DFT results

| Crystal | Space group | Case | Theory | Remark | Result | lab value |
|---|---|---|---|---|---|---|
| Rb₂HgH₄(010) | Pnma | - | DFT (r2SCAN) | - | specific surface energy 0.2 J m-2 | - |
| V4Ga2C3 | P63/mmc | - | DFT (r2SCAN) | - | shear modulus G 134 GPa; elastic modulus 331 GPa | - |
| KMg₃AlGe₃O₁₀(OH)F | P1 | - | DFT (r2SCAN) | - | volumetric mass density 3.47 g/cc; cohesive energy per atom 5.11 eV atom⁻¹ | - |
| CeNi₂O₄ | P4/nmm | - | r²SCAN+U | - | magnetic moment 0.0 μ_B/atom | - |
| BaLa2Sn2Se | Pmmn | - | r²SCAN+rVV10 | - | shear modulus G 29 GPa; elastic modulus 73 GPa | - |
| Mg2Al6B2C5 | R-3c | - | DFT (r2SCAN) | - | magnetic moment 0.0 μ_B/atom | - |
| Mg₅Te₄Se | R-3m | - | HSE06+D3 | - | E_f -1.1 eV atom⁻¹ | - |
| VS (vanadium monosulfide) | Pmmn | - | DFT (r2SCAN) | - | bulk elastic modulus 91 GPa | - |
| La₈CoTe₇ | Fm-3m | - | r²SCAN+rVV10 | - | E_f -1.6 eV atom⁻¹ | - |
| Ca₂NH (calcium nitride hydride) | Pnma | - | revTPSS | - | volumetric mass density 2.54 g/cc | - |
| Mg8TiHg6Zn | Pmm2 | - | DFT (r2SCAN) | with spin-orbit coupling | energy relative to competing phases 81 meV/atom | - |
| HgMo₇Si₁₄N₂₈ | P-6 | - | DFT (r2SCAN) | - | volumetric mass density 3.95 g/cc | - |
| Na₈Ca(110) | I4/mmm | - | DFT (r2SCAN) | - | specific surface energy 0.2 J m-2 | - |
| MoP | P-6m2 | (10-11) surface | RPBE | on the Mo side of (10−11), next to Mo and P | dissociative adsorption barrier of gas-phase N₂ (RPBE) 1.68 eV; dissociation barrier of adsorbed N₂ (RPBE) 2.25 eV; RPBE transition-state energy for N₂ dissociation 1.68 eV; RPBE dissociative adsorption energy of N₂ (adjacent fragments) -0.13 eV | - |
| Sr₄Ca₉Cd₄O₁₇ | P4/mmm | - | DFT (r2SCAN) | - | shear modulus G 57 GPa; elastic modulus 142 GPa | - |
| Ni3Mn3V4O16 | R32 | - | r²SCAN+U | - | volume 11 Å^3/atom | - |
| Li₂Cu₂SiTe₄ | Pnma | - | DFT (r2SCAN) | - | volume 25 Å^3/atom | - |
| Mg(OH)F | P-3m1 | (0001) surface, against: CdTe | band alignment (HSE06, as a correction to r²SCAN+rVV10) | - | HSE06 CBO vs. CdTe at the lowest-energy facet 1.64 eV; hybrid-functional (HSE06) hole barrier ΔEv from CdTe for the most stable surface 3.93 eV; barrier height min(Φe, Φh) from CdTe at the HSE06 level 1.64 eV | - |
| PrNi2As2 | P4/nmm | - | DFT (r2SCAN) | - | volume 17 Å^3/atom | - |
| Ni₂TaSi(20-23) | P6₃/mmc | without spin polarization | DFT (PBEsol) | - | specific surface energy 2.8 J m-2 | - |
| ZrAl | R-3m | - | DFT (r2SCAN) | - | volumetric mass density 5.14 g/cc; energy relative to competing phases 0 meV/atom; cohesive energy per atom 5.18 eV atom⁻¹; density of states at the Fermi level 0.41 per eV per atom | ZrAl (Cmcm): density 5.02 g/cm³ (X-ray density, Guinier X-ray diffraction) |
| TaAs2 | C2/m | - | DFT (r2SCAN) | - | volume 18 Å^3/atom | - |
| AlPaBr₆Cl₂ | Pm | - | DFT (r2SCAN) | - | volume 36 Å^3/atom | - |
| FeCo₂BeSi₂(010) | Cmmm | - | DFT (r2SCAN) | - | specific surface energy 2.1 J m-2 | - |